crystal	system	theory	remark	ΔE‡ (from the adsorbed state) [eV]	apparent activation energy (TS relative to the separated reactants) [eV]	E_a,rev (from an intermediate) [eV]	overall reaction barrier, maximum energy rise from any state to a subsequent state, including product desorption [eV]
SiO2(101) surface (α-cristobalite) bearing 4.9 OH/nm² as single silanols	reaction O-H* + Sb(NMe2)3 → O-Sb(NMe2)2* + HNMe2 (first ligand exchange), surface cell area 1.63 nm²	HSE06-D3(BJ)//r2SCAN+rVV10	r2SCAN+rVV10 missed its lab check on barriers; a barrierless path may exist	0.20	-0.93	0.23	0.20